First-principles data

Calculations on Sc4PAsSb2 [P2/m] with WC (remark: doubtful: it includes the strain energy of another functional's geometry) yield a ΔHf of -1.2 eV/atom.
With DFT-LDA, we obtain for rhombohedral Zn2Ga3ScO8 [R-3m, No. 166] (remark: doubtful: it includes the strain energy of another functional's geometry) a ΔHf of -2.4 eV/atom.
Calculations on rhombohedral Ba2Rh2Si [R-3m, No. 166] with r2SCAN meta-GGA yield a ΔHf of -0.6 eV/atom.
Calculations on cubic In3Ga [Pm-3m, No. 221] with r2SCAN meta-GGA yield a ΔHf of 0.1 eV/atom.
With MACE-MPA-0 (machine-learned potential), we obtain for tetragonal TlSb2O4Br [P4/mmm, No. 123] a ΔHf of -1.2 eV/atom.
Calculations on rhombohedral Hf2AsP [R3m, No. 160] with MACE-MPA-0 (machine-learned potential) yield a ΔHf of -1.2 eV/atom.
With AM05, we obtain for orthorhombic Sc2HfS4 [Cmmm, No. 65] (remark: doubtful: it includes the strain energy of another functional's geometry) a ΔHf of -1.8 eV/atom.
Calculations on orthorhombic CaMg3O4 [Cmmm, No. 65] with DFT (PBEsol) yield a ΔHf of -2.8 eV/atom.
With HSE06 hybrid DFT, we obtain for tetragonal Ba3BeN2O [P4/mmm, No. 123] (remark: doubtful: it includes the strain energy of another functional's geometry) a ΔHf of -1.2 eV/atom.
Calculations on tetragonal CaZn2Cu4 [I4/mmm, No. 139] with r2SCAN+D4 (remark: doubtful: it includes the strain energy of another functional's geometry) yield a ΔHf of -0.1 eV/atom.
Calculations on tetragonal PbCaF4 [I41/amd, No. 141] with DFT-LDA yield a ΔHf of -3.6 eV/atom.
With r2SCAN meta-GGA, we obtain for hexagonal BaPtSb [P-6m2, No. 187] a ΔHf of -1.1 eV/atom.
With N12, we obtain for tetragonal Co5PtNi2 [I4/mmm, No. 139] a ΔHf of 0.0 eV/atom.
With r2SCAN+D3(BJ)-ATM+SOC, we obtain for orthorhombic Fr2SeS2 [Cmc21, No. 36] a ΔHf of -1.0 eV/atom.
Calculations on In2TiAlSb2P2 [P1] with r2SCAN+rVV10 (remark: doubtful: it includes the strain energy of another functional's geometry) yield a ΔHf of -0.3 eV/atom.
With r2SCAN+SOC, we obtain for Y6In3PN2 [C2/m] a ΔHf of -1.2 eV/atom.
Calculations on rhombohedral TlKF2 [R-3m, No. 166] with r2SCAN meta-GGA yield a ΔHf of -2.4 eV/atom.
Calculations on rhombohedral Ga4PN3 [R3m, No. 160] with HSE06 hybrid DFT (remark: doubtful: it includes the strain energy of another functional's geometry) yield a ΔHf of -0.3 eV/atom.
With PBEsol+D3(BJ), we obtain for GaB2P2Sb [P3m1] a ΔHf of 0.1 eV/atom.
With SevenNet-l3i5 (machine-learned potential), we obtain for rhombohedral SrMgCdAs2O8 [R3, No. 146] a ΔHf of -1.8 eV/atom.
With BEEF-vdW, we obtain for In2Ga3As4Sb [R3m] a ΔHf of -0.2 eV/atom.
Experimentally, Rb2O (Fm-3m) has a formation enthalpy of -339 kJ/mol (298 K). Calculations on trigonal Rb2O [P-3m1, No. 164] with DFT (PBEsol) yield a ΔHf of -1.0 eV/atom.
Calculations on orthorhombic SrLuCo4Ge4 [Cmmm, No. 65] with DFT (PBEsol) yield a ΔHf of -0.5 eV/atom.
Calculations on tetragonal Mg2AgInTe4 [I-42m, No. 121] with HSE06 hybrid DFT yield a ΔHf of -0.7 eV/atom.